{"formula": "TiTa3Nb2C3", "sg": "P3m1", "xc": "LDA", "D(E) averaged from about 0.2 eV below to about 0.2 eV above EF [states/eV per atom]": 0.547}
{"formula": "Sr2AsI", "sg": "R-3m", "case": "-1.5% [1-100] uniaxial strain", "xc": "HSE06", "calculated VBM–CBM gap [eV]": 2.13}
{"formula": "IrAgCs2Cl6", "sg": "Fm-3m", "xc": "PBEsol", "formation energy from the elements [eV atom⁻¹]": -1.15}
{"formula": "half-Heusler CoTiAs", "case": "pressure: 4 GPa", "xc": "SCAN", "volume per atom [Å³/atom]": 13.9}
{"formula": "ordered In0.25Ga0.75P0.75Sb0.25", "sg": "R3m", "xc": "PBEsol", "remark": "without LO-TO splitting", "top zone-centre optical mode [cm^-1]": 345}
{"formula": "ScAu4In", "sg": "Cmmm", "xc": "PBEsol", "formation energy from the elements [eV atom⁻¹]": -0.52}
{"formula": "FeInF6", "sg": "P-1", "case": "-1.5% [11-20] uniaxial strain", "xc": "SevenNet-l3i5 (machine-learned potential)", "volume per atom [Å³/atom]": 15.0}
{"formula": "NbTi2Se6", "sg": "R-3", "xc": "PBEsol", "D(E) averaged from about 0.2 eV below to about 0.2 eV above EF [states/eV per atom]": 0.507}
{"formula": "V3Ta2N5", "sg": "P-6m2", "xc": "PET-OMat-S (machine-learned potential)", "formation energy from the elements [eV atom⁻¹]": -1.16}
{"formula": "V4CrFe", "sg": "P4/mmm", "case": "+2% biaxial strain in the (001) plane", "xc": "LDA", "D(E) averaged from about 0.2 eV below to about 0.2 eV above EF [states/eV per atom]": 0.689, "E_strained − E_unstrained [meV atom⁻¹]": 12.93, "avg. in-plane stress (+ = tension) [GPa]": 8.894}
{"formula": "GaRhZr4", "sg": "I422", "xc": "MS-PBEl", "D(E) averaged from about 0.2 eV below to about 0.2 eV above EF [states/eV per atom]": 0.875}
{"formula": "FeTi5", "sg": "P4/mmm", "xc": "MACE-MPA-0 (machine-learned potential)", "frequency of the lowest Γ-point optical mode (negative values denote imaginary frequencies) [cm^-1]": 101.8}
{"formula": "AuAgMgCa", "sg": "Cm", "xc": "PBEsol", "volume per atom [Å³/atom]": 21.6}
{"formula": "Al2Cu2Pd2TiNb", "sg": "P-4m2", "xc": "PBEsol", "remark": "without LO-TO splitting", "top zone-centre optical mode [cm^-1]": 305}
{"formula": "Hf4N4At3Br", "sg": "Fmm2", "xc": "optB88-vdW", "remark": "doubtful: it includes the strain energy of another functional's geometry", "formation energy from the elements [eV atom⁻¹]": -1.75}
{"formula": "PdFeOTe", "sg": "P4/nmm", "xc": "PBEsol", "formation energy from the elements [eV atom⁻¹]": -0.53}
{"formula": "Zn2CdS2Se", "sg": "Imm2", "xc": "r2SCAN0", "calculated VBM–CBM gap [eV]": 3.23}
{"formula": "ordered Na2AgP0.5Sb0.5", "sg": "Amm2", "xc": "r2SCAN", "frequency of the lowest Γ-point optical mode (negative values denote imaginary frequencies) [cm^-1]": 59.37}
{"formula": "ZnRhPtTi", "sg": "I-4m2", "xc": "r2SCAN", "volume per atom [Å³/atom]": 14.3}
{"formula": "Ga4N2PSb", "sg": "Cm", "xc": "PBEsol", "frequency of the lowest Γ-point optical mode (negative values denote imaginary frequencies) [cm^-1]": 62.82}
{"formula": "Bi2Te3-type In2Te3", "sg": "R-3m", "case": "-1.2% uniaxial strain along [0001]", "xc": "r2SCAN+D3(BJ)", "D(E) averaged from about 0.2 eV below to about 0.2 eV above EF [states/eV per atom]": 0.223, "E_strained − E_unstrained [meV atom⁻¹]": 0.359, "uniaxial stress σ (positive in tension) [GPa]": -0.346}
{"formula": "ZnNaSeH", "sg": "R-3m", "xc": "r2SCAN+D4", "remark": "without LO-TO splitting", "top zone-centre optical mode [cm^-1]": 1689}
{"formula": "SnSH2", "sg": "Cm", "xc": "rev-vdW-DF2", "volume per atom [Å³/atom]": 22.8}
{"formula": "Ta2NbV3Mn6", "sg": "Cmmm", "xc": "r2SCAN", "frequency of the lowest Γ-point optical mode (negative values denote imaginary frequencies) [cm^-1]": 118.8}